Computed values

- Ti2Sn2MoSe10, 2D slab: DFT-LDA electronic DOS in a window of about ±0.2 eV centered on the Fermi energy 0.507 states/eV per atom